DFT results

rev-vdW-DF2//r2SCAN+rVV10 run on bare Ru(0001), reaction [C6H15O3Si]* + MoO2Cl2 → Cl* + [C6H15O3Si]MoO2Cl* at a full inhibitor layer of trimethoxy(propyl)silane (bound by Si(nPr)(OMe)3 → SiC6H15O3* + ½ H2; 1.9 per nm²), 1.57 nm² cell (remark: not checked against measurements; the top may be a constrained point on the way into the layer) finished: ETS − E(separated reactants) = 0.06 eV
optB88-vdW//r2SCAN+rVV10 run on wurtzite-structure (B4) CoO(0001) with 5.7 bridging OH per nm², standing in for the native oxide of cobalt, reaction Mo(NMe2)4 → Mo(NMe2)3* + NMe2* (with further changes of bonds; Mo(NMe2)4 = tetrakis(dimethylamido)molybdenum), 1.40 nm² cell (remark: r2SCAN+rVV10 missed its lab check on barriers; this method nearly closes the oxide's gap) finished: ETS − E(separated reactants) = -1.81 eV
rev-vdW-DF2//r2SCAN+rVV10 run on clean Mo(110), reaction Mo(PhEt)2 → Mo(PhEt)* + PhEt* (Mo(PhEt)2 = bis(ethylbenzene)molybdenum) at a full inhibitor layer of butylphosphonic acid (bound by BuPO3H2 → PC4H10O3* + ½ H2; 5.9 per nm²), 1.54 nm² cell (remark: not checked against measurements; a structure isn't fully relaxed; a surface atom is drawn up, over an unknown barrier; from a constrained structure, not a true saddle; its electronic state is in doubt) finished: ETS − E(separated reactants) = 8.68 eV, Ea from the adsorbed state = 9.11 eV, inhibitor-induced shift in transition-state energy (inhibited minus uninhibited surface, each at its best site) = 11.58 eV
rev-vdW-DF2//r2SCAN+rVV10 run on clean TiN(100) surface, reaction Ru(EtCp)(dmpd) → Ru(dmpd)* + EtCp* (Ru(EtCp)(dmpd) = (2,4-dimethylpentadienyl)(ethylcyclopentadienyl)ruthenium) at a full inhibitor layer of butanethiol (bound by BuSH → C4H9S* + ½ H2; 5.6 per nm²), 1.78 nm² cell (remark: not checked against measurements; a structure isn't fully relaxed; a surface atom is drawn up, over an unknown barrier; from a constrained structure, not a true saddle; its electronic state is in doubt; the inhibitors move aside, over an unknown barrier; the reference layer relaxed to a lower form) finished: ETS − E(separated reactants) = 7.67 eV, Ea from the adsorbed state = 8.07 eV, inhibitor-induced shift in transition-state energy (inhibited minus uninhibited surface, each at its best site) = 7.05 eV
rev-vdW-DF2//r2SCAN+rVV10 run on α-cristobalite SiO2(101) surface with a single-silanol density of 4.9 nm⁻², reaction O-[C3H9Si]* + MoO2Cl2 → O-MoOCl2(O[C3H9Si])* at a full inhibitor layer of (dimethylamino)trimethylsilane (bound by SiMe3(NMe2) + H* → SiC3H9* + C2H7N; 2.5 per nm²), 1.63 nm² cell (remark: not checked against measurements) finished: ETS − E(separated reactants) = 1.60 eV, Ea from the adsorbed state = 1.90 eV, energy of the adsorbed products relative to the separated reactants = -0.34 eV
r2SCAN+rVV10 run on amorphous Si3N4 with 4.3 NH2 and 4.3 NH per nm², reaction RuCpEt(CO)2 → RuC9H10O2* (in which the surface's Si-N bond parts; RuCpEt(CO)2 = dicarbonyl(cyclopentadienyl)(ethyl)ruthenium) at a full inhibitor layer of acetic acid (bound by AcOH + NH2* → C2H3O2* + NH3; 4.3 per nm²), 1.16 nm² cell (remark: not checked against measurements; its edge-sharing tetrahedra may be unusually reactive; one patch of a glass that a learned potential made; the slab has a lower form) finished: ETS − E(separated reactants) = 0.85 eV, Ea from the adsorbed state = 1.69 eV, inhibitor-induced shift in transition-state energy (inhibited minus uninhibited surface, each at its best site) = 0.49 eV, energy of the adsorbed products relative to the separated reactants = -0.50 eV
r2SCAN+rVV10 run on bare W(110), reaction Hf(NMe2)4 → C8H23HfN4* + H* (by C-H scission; Hf(NMe2)4 = tetrakis(dimethylamido)hafnium) at a full inhibitor layer of thiophene (bound by thiophene → C4H4S*; 2.7 per nm²), less one molecule per cell,, 1.48 nm² cell (remark: not checked against measurements) finished: ETS − E(separated reactants) = -0.46 eV, Ea from the adsorbed state = 0.67 eV, inhibitor-induced shift in transition-state energy (inhibited minus uninhibited surface, each at its best site) = 3.16 eV, energy of the adsorbed products relative to the separated reactants = -1.61 eV
optB88-vdW//r2SCAN+rVV10 run on disordered RuO2/Ru(0001) with 3.8 OH nm⁻², a stand-in for ruthenium's native oxide, reaction O-H* + Ru(tmm)(CO)3 → O-Ru(CO)3(tmm·H)* (Ru(tmm)(CO)3 = tricarbonyl(trimethylenemethane)ruthenium) at a full inhibitor layer of (dimethylamino)trimethylsilane (bound by SiMe3(NMe2) + H* → SiC3H9* + C2H7N; 2.5 per nm²), less one molecule per cell,, 1.57 nm² cell (remark: not checked against measurements; its electronic state is in doubt; one patch of a glass that a learned potential made; other bonds change too) finished: ETS − E(separated reactants) = 0.60 eV, Ea from the adsorbed state = 1.24 eV, inhibitor-induced shift in transition-state energy (inhibited minus uninhibited surface, each at its best site) = 0.79 eV, energy of the adsorbed products relative to the separated reactants = -0.24 eV
rev-vdW-DF2//r2SCAN+rVV10 run on amorphous Al2O3 with 7.2×10¹⁴ OH/cm², reaction Mo(CO)6 → Mo(CO)5* + CO at a full inhibitor layer of butyltrihydroxysilane (bound by Si(nBu)(OH)3 + OH* → SiC4H11O3* + H2O; 3.6 per nm²), less one molecule per cell,, 1.11 nm² cell (remark: not checked against measurements; one patch of a glass that a learned potential made; the slab has a lower form) finished: ETS − E(separated reactants) = 1.88 eV, Ea from the adsorbed state = 2.47 eV, energy of the adsorbed products relative to the separated reactants = 1.86 eV, overall reaction energy, separated reactants to separated products = 1.24 eV
optB88-vdW//r2SCAN+rVV10 run on amorphous MoO3 with 4.1 OH per nm² (a model of molybdenum's native oxide), reaction O-H* + Ru(tmm)(CO)3 → O-Ru(CO)3(tmm·H)* (Ru(tmm)(CO)3 = tricarbonyl(trimethylenemethane)ruthenium) at a full inhibitor layer of 3-hexyne (bound by hexyne + H* → C6H11*; 2.7 per nm²), 1.46 nm² cell (remark: not checked against measurements; a structure isn't fully relaxed; from a constrained structure, not a true saddle; one patch of a glass that a learned potential made) finished: ETS − E(separated reactants) = 1.37 eV, Ea from the adsorbed state = 2.08 eV, inhibitor-induced shift in transition-state energy (inhibited minus uninhibited surface, each at its best site) = 1.38 eV
rev-vdW-DF2//r2SCAN+rVV10 run on bare Cu(111), reaction Hf(NMe2)4 → C8H23HfN4* + H* (by C-H scission; Hf(NMe2)4 = tetrakis(dimethylamido)hafnium) at a full inhibitor layer of methanethiol (bound by MeSH → CH3S* + ½ H2; 6.1 per nm²), 1.48 nm² cell (remark: not checked against measurements; an unconfirmed saddle; the inhibitors move aside, over an unknown barrier) finished: ETS − E(separated reactants) = 1.36 eV, Ea from the adsorbed state = 1.96 eV
HSE06-D3(BJ)//r2SCAN+rVV10 run on amorphous HfO2 with 6.7×10¹⁴ OH/cm², reaction [C4H4N]* + HfCp(NMe2)3 → NMe2* + [C4H4N]Hf(C5H5)(NMe2)2 (HfCp(NMe2)3 = (cyclopentadienyl)tris(dimethylamido)hafnium) at a full inhibitor layer of pyrrole (bound by pyrrole + OH* → C4H4N* + H2O; 3.3 per nm²), 1.19 nm² cell (remark: not checked against measurements; an unconfirmed saddle; one patch of a glass that a learned potential made) finished: ETS − E(separated reactants) = 0.19 eV, Ea from the adsorbed state = 1.30 eV
rev-vdW-DF2 on r2SCAN+rVV10 geometries run on BPSG with an atomic ratio B:P:Si = 3:2:14 (modeled as Si28B6P4O75), reaction B-O + H2O → B-OH + H-O of one molecule with one B-O bond, mean over 3 typical bonds (remark: barely checked against measurements; the glass is a bond-switching model; probably about 0.2 eV too low, to judge by coupled cluster on molecules) finished: barrier height ΔE‡ relative to the infinitely separated molecule and glass = 0.81 eV, activation energy relative to the molecule's lowest-energy state next to the bond = 1.27 eV
r2SCAN on r2SCAN+rVV10 geometries run on a-SiC:H (42 at.% H, Si40C44H60), reaction Si-CH3 + H2O → Si-OH + CH4 of one molecule with one Si-CH3 bond, at one 1.89 Å bond picked for a low product, with the attacked Si bonded to 3 C and 1 Si, and the leaving C to 3 H and 1 Si at angles of 107°, 107° and 119° to the bond (remark: barely checked against measurements; the glass is a bond-switching model; probably about 0.2 eV too low, to judge by coupled cluster on molecules) finished: barrier height ΔE‡ relative to the infinitely separated molecule and glass = 2.08 eV, activation energy relative to the molecule's lowest-energy state next to the bond = 1.42 eV
PBE0-D3(BJ) on r2SCAN+rVV10 geometries run on amorphous phosphosilicate with a 1:8 phosphorus-to-silicon atom ratio (represented by Si32P4O74), reaction Si-O + H2 → Si-H + H-O of one molecule with one Si-O bond, at one 1.63 Å bond picked for a low transition state, with the attacked Si bonded to 4 O, and the leaving O to 2 Si at an angle of 127° to the bond (remark: barely checked against measurements; the glass is a bond-switching model; probably about 0.2 eV too low, to judge by coupled cluster on molecules) finished: barrier height ΔE‡ relative to the infinitely separated molecule and glass = 1.98 eV, activation energy relative to the molecule's lowest-energy state next to the bond = 2.11 eV
r2SCAN+rVV10 run on amorphous Ta2O5 with 4.7×10¹⁴ OH/cm², reaction O-H* + Ru(tmm)(CO)3 → O-Ru(CO)3(tmm·H)* (Ru(tmm)(CO)3 = tricarbonyl(trimethylenemethane)ruthenium) at a full inhibitor layer of bis(dimethylamino)dimethylsilane (bound by SiMe2(NMe2)2 + H* → SiC4H12N* + C2H7N; 3.1 per nm²), less one molecule per cell,, 1.27 nm² cell (remark: not checked against measurements; from a constrained structure, not a true saddle; one patch of a glass that a learned potential made; the slab has a lower form) finished: ETS − E(separated reactants) = 0.69 eV, Ea from the adsorbed state = 1.23 eV, inhibitor-induced shift in transition-state energy (inhibited minus uninhibited surface, each at its best site) = 0.44 eV